1. χ-WCo3, (0001) biaxial strain, ε = -1.2%: r²SCAN density of states within about 0.2 eV of the Fermi level 0.576 states/eV per atom, spin polarisation near the Fermi level 15.74 %, largest spin moment on one atom 0.750 μB
2. tetragonal Na2GaBO4 (I-4, No. 82): RPA@r2SCAN (remark: doubtful: it includes the strain energy of another functional's geometry) formation energy -2.25 eV/atom
3. rhombohedral SnGeSeTe (R3m, No. 160): PET-MAD-S 1.6 (machine-learned potential) volume 28.5 Å³/atom
4. monoclinic NbCrW4CN5 (Pm, No. 6): r2SCAN+rVV10 magnetic moment 0.21 μB/atom
5. MnNi2 (P21/m): GGA-PBEsol volume 10.8 Å³/atom
6. orthorhombic intermetallic ZrCoNiZn (F222, No. 22), (110) biaxial strain, ε = +3%: r²SCAN longest distance from Co to its first shell of neighbours 2.652 Å, strain normal to the (110) plane -2.389 %
7. tetragonal intermetallic CuCoAl2 (P4/mmm, No. 123): SevenNet-l3i5 (machine-learned potential) shear modulus (Hill average) 40.44 GPa, Young's modulus (Hill average) 112.3 GPa, elastic constant C11 254.7 GPa, elastic constant C12 100.8 GPa, elastic constant C13 146.6 GPa, elastic constant C33 218.6 GPa
8. trigonal Zn3SiS2F6 (P-3m1, No. 164): HSE06+D3 calculated smallest direct gap 4.844 eV
9. rhombohedral intermetallic WAl5 (R32, No. 155): OFR2 volume 15.0 Å³/atom
10. tetragonal intermetallic La2Y4Li5Cu (I4/mmm, No. 139): GGA-PBEsol density of states within about 0.4 eV of the Fermi level 1.187 states/eV per atom
11. cubic intermetallic Ta3Pd (Pm-3n, No. 223): HSE calculated band gap 0.00 eV
12. In4GaAs4P (R3m): PET-OMAD-S (machine-learned potential) formation energy -0.19 eV/atom
13. Ba2Ir2Al7Tl (P2/m): r²SCAN (remark: doubtful) density of states within about 0.4 eV of the Fermi level 0.312 states/eV per atom
14. trigonal CdZn2Se2Te (P3m1, No. 156): SCAN (remark: doubtful: the gap is so narrow that the bands may be inverted) electron effective mass 0.08 m_e
15. tetragonal intermetallic Ru4Ni5 (I4/mmm, No. 139): HSE density of states within about 0.2 eV of the Fermi level 0.927 states/eV per atom, shear modulus (Hill average) 112.5 GPa, Young's modulus (Hill average) 295.8 GPa, elastic constant C11 440.5 GPa, elastic constant C12 138.1 GPa, elastic constant C13 205.9 GPa
16. trigonal barium tin telluride (BaSn2Te3) (P-3m1, No. 164), P3m1 site ordering, fraction of unlike pairs = 33%: GGA-PBEsol electron effective mass 0.22 m_e
17. rhombohedral Cd4HgSe2Te3 (R3m, No. 160), pressure: 2 GPa: r²SCAN volume 31.4 Å³/atom
18. tetragonal intermetallic Ag12NiIn3 (P4/mmm, No. 123): SOGGA formation energy -0.01 eV/atom
19. tetragonal scandium palladium antimonide (ScPd5Sb) (P4/mmm, No. 123): MS-PBEl (remark: doubtful: it includes the strain energy of another functional's geometry) formation energy -0.75 eV/atom
20. tetragonal intermetallic WCo4Al3 (I4/mmm, No. 139): GGA-PBEsol magnetic moment 0.36 μB/atom
21. HgCd3Zn4Te8 (R3m): GLLB-SC hole mass (harmonic mean over directions) 0.169 m_e
22. hexagonal intermetallic MoRuCo (P63/mmc, No. 194), fixed TaRuCo cell: r²SCAN (remark: doubtful: the average over energy may be far from the value at the Fermi level itself, and can even change the other way) density of states within about 0.2 eV of the Fermi level 0.633 states/eV per atom
23. rhombohedral magnesium lanthanum tantalum oxide (MgLa2TaO6) (R-3, No. 148), (11-20) biaxial strain, ε = -2%: GGA-PBEsol density of states within about 0.2 eV of the Fermi level 0.388 states/eV per atom, energy relative to the unstrained cell 9.139 meV/atom, mean in-plane stress, positive in tension -6.019 GPa
24. tetragonal Sb2InSn (P4/mmm, No. 123), (001) biaxial strain, ε = -3%: r2SCAN+D3(BJ) mean in-plane stress, positive in tension -5.909 GPa
25. rhombohedral hafnium vanadium sulfide (Hf2VS6) (R-3, No. 148): vdW-DF2 magnetic moment 0.11 μB/atom
26. monoclinic indium zirconium tin nitride (InZr4SnN4) (Cm, No. 8): PET-OMAD-S (machine-learned potential) bulk modulus 122 GPa
27. titanite-type CaGe2O5 (C2/c): AM05 electron effective mass 0.34 m_e
28. MnCoTiSi2 (I-4m2): MACE-MPA-0 (machine-learned potential) shear modulus (Hill average) 81.78 GPa, Young's modulus (Hill average) 211.1 GPa, elastic constant C11 231.3 GPa, elastic constant C12 133.9 GPa, elastic constant C13 126.8 GPa, elastic constant C33 276.5 GPa
29. tetragonal strontium scandium zirconium oxide (SrSc2ZrO6) (P4/mmm, No. 123): GGA-PBEsol formation energy -2.96 eV/atom
30. trigonal TaTi2Si2C5 (P3m1, No. 156): MACE-MPA-0 (machine-learned potential) elastic constant C44 48.87 GPa, Poisson's ratio (Hill average) 0.332, longitudinal speed of sound in a polycrystal 6.723 km/s, transverse speed of sound in a polycrystal 3.371 km/s, elastic Debye temperature 488.4 K
31. TiCoNi2Ge2 (P4mm): HSE volume 13.7 Å³/atom
32. Li2Ba2AsBi (Amm2): BEEF-vdW (remark: doubtful: it includes the strain energy of another functional's geometry) energy relative to the P-6m2 order -0.648 meV/atom